Crystal & Space group & System & Functional & Remark & Result \\
\hline
adsorbate-free hexagonal La$_2$O$_3$(0001) & - & O atom (bonded to C; O-C 1.15 Å) of intact adsorbed Mo(CO)6, θ = 0.83 nm⁻² & r2SCAN on r2SCAN+rVV10 geometries & a bond of the surface opens; a little less sure, as it converged slowly & Bader charge of O (with the core hole, counting its charge) -0.69 e; adsorbate's gain of Bader electrons with the core hole (which overstates the charge transfer) 0.17 \\
a-Ga-Zn-O (cation ratio Ga:Zn = 2:1) & - & Ga atom (bonded to 4 O; 3.59 Å from the defect) at an O vacancy with one H 2.8 Å away (charge -1; as H on metal; the missing O was bonded to 2 Ga and 1 Zn; the metals nearest to the vacant site are Ga at 1.5 Å, Ga at 1.5 Å, Zn at 2.6 Å, Ga at 3.5 Å and Zn at 3.5 Å) & LAK on r2SCAN geometries & such values missed their lab check; a learned potential made the glass; metals trap two of the electrons & quadrupole coupling C_Q of ⁷¹Ga -29.9 MHz \\
tetragonal hafnium oxide & - & Al-on-Hf substitution (Al$_\text{Hf}$) & r2SCAN with HSE06 band edges & the host's gap may be too narrow; the carriers probably lie mostly on the host's atoms; this method missed its lab check & transition level above valence band (+1/-1) 1.42 eV; transition level below conduction band (+1/-1) 4.95 eV \\
amorphous In-Zn oxide (In:Zn = 1:3) & - & In atom (bonded to 6 O; 2.50 Å from the defect) at interstitial H (charge +1; as a hydroxyl; nearest metals Zn at 2.3 Å, In at 2.5 Å, In at 2.5 Å, In at 2.7 Å and In at 2.8 Å) & HSE06 on r2SCAN geometries & such values missed their lab check, which had only other elements; a learned potential made the glass & quadrupole coupling C_Q of ¹¹⁵In 158 MHz \\
Pca2₁ ZrO$_2$ with Y on 9.38% and V on 9.38% of the cation sites & - & cell relaxed to zero stress, single Zr$_{26}$Y$_3$V$_3$O$_{64}$ SQS, all units switched together via the tetragonal structure & r2SCAN+rVV10 & not checked against measurements; the polar phase is strongly distorted & switching barrier 19.6 meV per formula unit; energy of the reversed state relative to the start, with the dopants left in place 10.2 meV per formula unit; spontaneous polarization (half the charge switched along c) 37.0 μC/cm² \\
a Ge dangling bond (backed by two Ge and one O) with added SH near the interface of HfO2 on Ge(001) & - & 0.3 Å into the Ge from interface 2, the lower (001) face of Ge against HfO2 & DFT (r2SCAN) & one site in one model; the site was built around H, so may be tight; a lower structure may be missing; not checked against measurements & binding energy (positive if bound) relative to a free SH radical (charge +1 before and after) 1.42 eV \\
dissociation of adsorbed Rh(hfac)(CO)$_2$ into adsorbed Rh(CF$_3$C(O)CC(CF$_3$)O)(CO)$_2$ and adsorbed H on Rh(111) carrying 5.7 preadsorbed NH per nm² & - & 1.57 nm² cell, hfac: hexafluoroacetylacetonate & harmonic transition-state theory on rev-vdW-DF2 & this method missed its lab check on clean surfaces' barriers; the barrier may be too high, as the path starts above the reactants' lowest state; may be too fast, as any rise to the separated fragments isn't counted & log10 of the forward rate constant in s⁻¹ (200 °C) -7.0; log10 of the forward rate constant in s⁻¹ (300 °C) -3.6; log10 of the forward rate constant in s⁻¹ (400 °C) -1.2; log10 of the reaction probability per collision from the gas (300 °C, if the layer doesn't block it) 0.0 \\
Nb(CH$_3$O)$_3$F$_2$···CH$_3$OH precursor complex on the gas-phase protolysis pathway to Nb(CH$_3$O)$_4$F + HF & - & singlet state & PW6B95-D3(BJ)//ωB97X-D3(BJ) & not checked against measurements & enthalpy at 298 K relative to the separated reactants -63.6 kJ/mol \\
amorphous In-Ga-Zn oxide (In:Ga:Zn = 1:3:2) & - & hydroxyl's O at an O vacancy holding two H (charge +2) & HSE06 ΔSCF on r2SCAN geometries & a learned potential made the glass; without the cell's charged background, about 0.2 eV higher per unit of positive charge; some sites include a lasting rearrangement of the glass & core-level O 1s binding-energy shift (relative to its element's mean in the defect-free film, mean over 8 sites) 1.56 eV; core-level O 1s binding-energy shift (relative to its element's mean in the defect-free film, lowest of 8 sites) 0.76 eV; core-level O 1s binding-energy shift (relative to its element's mean in the defect-free film, highest of 8 sites) 2.38 eV \\
IGZO & P2/m & Re-on-Ga substitution (Re$_\text{Ga}$), Ga and Zn ordered in rows, charge +1, spin 3/2, about C1 symmetry, nucleus: O with 1 Ga at 1.87 Å, 1 Re at 1.99 Å and 1 Zn at 2.08 Å, 1.99 Å from the atom with the most spin & hybrid DFT (HSE06) & - & principal ¹⁷O hyperfine value (smallest in size) -14.0 MHz; principal ¹⁷O hyperfine value (middle in size) -25.5 MHz; principal ¹⁷O hyperfine value (largest in size) -27.1 MHz; core-polarization part of the isotropic ¹⁷O hyperfine coupling 3.99 MHz \\
aluminum nitride & - & Ru-on-Al substitution (Ru$_\text{Al}$), charge -2, spin 3/2, about C3v symmetry, nucleus: Al with 4 N at 1.87 to 1.91 Å, 5.26 Å from the atom with the most spin, mean of 6 alike & r2SCAN on HSE06 geometries & - & quadrupole coupling eQVzz/h of ²⁷Al 2.22 MHz; net spin on the atom (in its Voronoi cell) 0.002 electrons \\
a free-standing (101) film of 6 cation layers cut from tetragonal (P42/nmc) Hf0.5Zr0.5O2 & - & indexed on a 3.6 × 3.6 × 5.2 Å cell, Hf and Zr in alternate planes, with 2 H2O taken up on each face, doped with 1 La for Hf and 1 interstitial H per 45 Å² cell, dopants in the second cation layer at the face with the higher vacuum level before doping & one-shot HSE06 on r2SCAN+rVV10 orbitals and geometries & the same calculation in r2SCAN+rVV10 missed its lab check & segregation energy from the film's middle (negative if favorable) -0.432 eV per La \\
amorphous In-Ga-Zn oxide (In:Ga:Zn = 5:1:3) & - & O atom (of a hydroxyl; neighbours Ga at 1.87 Å (which has 4 O), In at 2.18 Å (5 O); H at 0.990 Å; 0.99 Å from the defect) at interstitial H (charge +1; as a hydroxyl; nearest metals In at 2.5 Å, Ga at 2.5 Å, Zn at 2.9 Å, In at 2.9 Å and In at 3.1 Å), 1 eV broadening, energy scale calibrated to ZnO's measured peak & r2SCAN with half a core hole & not checked against measurements; a learned potential made the glass; includes a lasting rearrangement of the glass & peak cross-section of the O K-edge absorption (1st of 3 peaks) 1.09 Mb; peak cross-section of the O K-edge absorption (2nd of 3 peaks) 1.17 Mb; peak cross-section of the O K-edge absorption (3rd of 3 peaks) 0.90 Mb \\
SiH$_2$I$_2$ on silicon-terminated CoSi$_2$(111) with a pre-existing 1,4-diisopropyl-1,4-diazabutadiene (iPr-DAD) coverage of 0.7 per nm² & - & 1.49 nm² cell, iPr-dad: 1,4-diisopropyl-1,4-diazabutadiene & RPBE//rev-vdW-DF2 & the same calculation in rev-vdW-DF2 missed its lab check on clean surfaces; the clean surface's cell may differ in width & change in adsorption energy from the clean surface (positive if weaker) 0.03 eV \\
gaseous NbCl5(NMe3) & - & name: pentachloro(trimethylamine)niobium & ωB97X-D3(BJ) & - & zero-point energy 3.607 eV \\
amorphous Ga-Zn oxide (Ga:Zn = 5:1) & - & Ga atom (bonded to 4 O; 3.06 Å from the defect) at interstitial H (charge -1; as H on metal; nearest metals Ga at 1.5 Å, Ga at 2.4 Å, Ga at 2.6 Å, Ga at 3.0 Å and Ga at 3.1 Å) & LAK on r2SCAN geometries & such values missed their lab check; a learned potential made the glass; usually not the lowest form at this charge & quadrupole coupling C_Q of ⁷¹Ga -18.6 MHz \\
cubic yttrium oxide & Ia$\bar{3}$ & H interstitial adjacent to an Al-on-Y substitution (H$_\text{i}$–Al$_\text{Y}$), charge +1, on the Y site with 6 O at 2.25 to 2.33 Å, atom: Al with 4 O at 1.82 to 1.84 Å, part of the defect & DFT (r2SCAN) & - & Bader charge of Al (ground state) 2.47 e \\
reaction Ni(CH2CHCH2)(Cp)* → Ni(cyclo[CCHCHCHCH])(CH2CHCH2)* + H* on Ni/Si-terminated NiSi(111) precovered with 4.3 I per nm² & - & 1.16 nm² surface supercell & harmonic transition-state theory on optB88-vdW//rev-vdW-DF2 & the same calculation in rev-vdW-DF2 missed its lab check on clean surfaces' barriers; the layer rearranges into a higher form than its reference, and a lower one may exist; the barrier may be too high, as the path starts above the reactants' lowest state; may be too fast, as any rise to the separated fragments isn't counted & log10 of the forward rate constant in s⁻¹ (200 °C) 4.9; log10 of the forward rate constant in s⁻¹ (300 °C) 6.4; log10 of the forward rate constant in s⁻¹ (400 °C) 7.5 \\
amorphous multicomponent oxide with In, Ga and Zn cations in a mole ratio of 3:1:1 & - & O atom (bonded to 3 In and 1 Zn at 2.00 to 2.33 Å), melt-quench model no. 7, without defects & LAK on r2SCAN geometries & such values missed their lab check; a learned potential made the glass & quadrupole coupling C_Q of ¹⁷O 1.06 MHz \\
amorphous multicomponent oxide with In, Ga and Zn cations in a mole ratio of 10:1:1 & - & In atom (neighbours O at 2.15, 2.18, 2.20 and 2.33 Å; H at 1.74 Å; nearest metal Zn at 3.33 Å; 1.74 Å from the defect) at interstitial H (charge -1; as H on metal; nearest metals In at 1.7 Å, Zn at 2.2 Å, Ga at 3.0 Å, In at 3.1 Å and In at 3.5 Å) & LAK on r2SCAN geometries & such values missed their lab check, which had only other elements; a learned potential made the glass; usually not the lowest form at this charge; includes a lasting rearrangement of the glass & quadrupole coupling C_Q of ¹¹⁵In -305 MHz; field-gradient asymmetry η 0.35 \\
ordered Ga$_{0.125}$Al$_{0.875}$N & Cm & Ca-on-Al substitution (Ca$_\text{Al}$), ordered compound, not a random alloy, Wyckoff site 2a, 4 × N at d$_{avg}$ = 1.90 Å & r2SCAN with HSE06 band edges + a polaron self-interaction correction & the host's gap may be too narrow; this method missed its lab check & transition level above valence band (0/-1) 1.37 eV; transition level below conduction band (0/-1) 3.86 eV \\
a-In-Zn-O (cation ratio In:Zn = 1:5) & - & O atom (neighbours Zn at 1.94 Å (which has 4 O), Zn at 2.04 Å (4 O), Zn at 2.05 Å (5 O), In at 2.06 Å (5 O)), melt-quench model no. 4, without defects & HSE06 ΔSCF on r2SCAN geometries & not checked against measurements; a learned potential made the glass & core-level O 1s binding-energy shift (relative to its element's mean in the defect-free film) 0.09 eV \\
bare Re(0001) & - & Si atom (in C3H9Si; bonded to 3 C, and to 3 Re of the surface) of the adsorbed product of the step SiMe3(NMe2) → SiMe3* + NMe2*, coverage 0.95 per nm² & RPBE ΔSCF on r2SCAN+rVV10 geometries & not checked against measurements; the product may have lower forms & core-level Si 2p3/2 binding-energy shift (relative to Si bonded to N and 3 C in gaseous SiMe3(NMe2), after adding the adsorbate-free surface's work function) -1.13 eV \\
gaseous Ga(OH2) & - & name: aquagallium & binary-encounter-Bethe (BEB) theory on G0W0 levels//ωB97X-D3(BJ) & this method missed its lab check & peak total electron-impact ionization cross section 7.32 Å² \\
hydroxylated (1$\bar{1}$02) surface of α-Al$_2$O$_3$ at OH coverages of 4.1 nm⁻² (terminal) and 4.1 nm⁻² (bridging) & - & gain peak (mostly the O-H stretch of OH bonded to Al and Hf) in the infrared difference spectrum (after less before, reacting groups only, field normal to the surface, 20 cm-1 line width) of the step O-H* + HfCl4 → O-HfCl3* + HCl, 1.2 nm² supercell & r2SCAN+rVV10 & not checked against measurements; the product may have lower forms & infrared intensity gained (per cell, as that of one line of the same height) 7.1 km/mol \\
RuCl$_2$* → RuCl* + Cl* on Ru/Si-terminated RuSi(110) (CsCl-type) with 14.4 Si per nm² already adsorbed & - & 0.97 nm² surface supercell & optB88-vdW//rev-vdW-DF2 & this method puts whole depositions too far uphill; the surface itself rearranges; an adsorbed state may be short-lived & reaction energy (each species adsorbed separately) -0.52 eV \\
molybdenum & Im$\bar{3}$m & ordered substitutional alloy with Ta occupying 1/16 of the Mo sites, neutral Mo$_{15}$Ta supercell, space group Pm-3m, uniaxial tension along [100], transverse stresses relaxed & DFT (PBEsol) & - & true tensile stress (at 13.8% tensile strain) 29.8 GPa; true tensile stress (at 15% tensile strain) 28.7 GPa \\
HfO2 on Si(001) & - & Hf atom (bonded to 5 O at 1.99 to 2.08 Å and 1 Cl at 2.73 Å; bonded to the added Cl; 2.5 Å into the amorphous HfO2 from the interface) at a Si dangling bond (backed by three Si) with added Cl (charge 0; at the interface) in a stack & hybrid DFT (HSE06) & one small model of the interface & intrinsic-atomic-orbital (IAO) charge of Hf (ground state) 1.50 e \\
(101) surface of α-cristobalite SiO$_2$ with 4.9 Q³ silanols/nm² & - & band of the wag of CH2 bonded to C and O (the lower in wavenumber of 2 such; one mode per cell) at the reacting site after the step O-HfCl3* + glycol → O-HfCl2(OCH2CH2OH)* + HCl (earlier: HfCl4 binds at O-H and loses Cl as HCl), 1.6 nm² supercell & rev-vdW-DF2 & not checked against measurements; the product may have lower forms & infrared intensity (per cell, field normal to the surface) 1.0 km/mol \\
silicon & - & Ni interstitial adjacent to a Zn substitutional (Ni$_\text{i}$–Zn$_\text{Si}$), charge -1, spin 1/2, about Cs symmetry, nucleus: Si with 4 Si at 2.33 to 2.45 Å and 1 Ni at 2.34 Å, 2.34 Å from the atom with the most spin, mean of 2 alike & hybrid DFT (HSE06) & the isotropic part lacks core polarization & isotropic ²⁹Si hyperfine coupling a 23.2 MHz; axial ²⁹Si hyperfine coupling b (A∥ = a + 2b) 0.87 MHz \\
rhombohedral yttrium oxyfluoride & R$\bar{3}$m & Nb-on-Y substitution (Nb$_\text{Y}$) & G₀W₀@r2SCAN + r2SCAN relaxation energies & less sure for a partly filled d or f shell; the host's gap may be too narrow; not converged with the cell's size; not checked against measurements & transition level above valence band (+2/+1) 4.08 eV \\
amorphous In-Ga oxide (In:Ga = 3:1) & - & O atom (bonded to 4 In; 3.02 Å from the defect) at an O vacancy holding one H (charge +1; as H on metal; the missing O was bonded to 4 In; nearest metals In at 2.2 Å, In at 2.4 Å, In at 2.6 Å, In at 2.7 Å and Ga at 2.9 Å) & DFT (r2SCAN) & such values missed their lab check; a learned potential made the glass & quadrupole coupling C_Q of ¹⁷O 3.31 MHz; field-gradient asymmetry η 0.83 \\